DFT results

ωB97M-V/SMD//B3LYP-D4 with no outer waters gives [Fe(C2H3N)(H2O)5]³⁺(aq) (octahedral, sextet, ligand bound by 1 N; ligand, in any protonation state: acetonitrile) a HOMO energy of -12.891 eV, a LUMO energy (may be a diffuse state) of -2.909 eV, a continuum solvation energy of -1804.2 kJ/mol and a dipole moment (about the center of mass) of 6.93 D.

ωB97M-V/SMD//B3LYP-D4 with no outer waters predicts that [In(NH3)6]³⁺(aq) (singlet with an octahedral ligand arrangement) has a HOMO energy of -11.334 eV, a LUMO energy (may be a diffuse state) of 0.070 eV, a continuum solvation energy of -1741.6 kJ/mol and a dipole moment (about the center of mass) of 0.01 D.

ωB97M-V/SMD//B3LYP-D4 with no outer waters predicts that [In(C2H3N3)(H2O)5]³⁺(aq) (octahedral, singlet, ligand bound by 1 ring N, protonated at ring N; ligand, in any protonation state: 1,2,4-triazole) has a HOMO energy of -11.059 eV, a LUMO energy (may be a diffuse state) of -0.117 eV, a continuum solvation energy of -1783.0 kJ/mol and a dipole moment (about the center of mass) of 6.02 D.

ωB97M-V/SMD//B3LYP-D4 with no outer waters predicts that aqueous [Ga(C2H4N4)(H2O)5]³⁺ (octahedral, singlet, ligand bound by 1 ring N, protonated at ring N; ligand, in any protonation state: 3-amino-1,2,4-triazole) has a HOMO energy of -9.480 eV, a LUMO energy (may be a diffuse state) of 0.147 eV, a continuum solvation energy of -1883.4 kJ/mol and a dipole moment (about the center of mass) of 17.07 D.